Simulation summary

Q: What does DFT (r2SCAN) give for a (1 0 1) slab of Sm₃OsO₇ (Cmcm) (a half-occupied layer of O termination above O and O, from the bulk band edges) (remark: 4f levels left out)?
A: The VBM depth below vacuum is 5.40 eV.

Q: What does r2SCAN+rVV10 give for the (0001) surface of MoTe2 (P63mc) (ending in Te over Mo, Te and Te, from the bulk band edges)?
A: The VBM depth below vacuum is 5.08 eV.
In the lab, MoTe2 (P63/mmc) shows an ionisation energy of 4.9 eV ((0001) face, photoemission).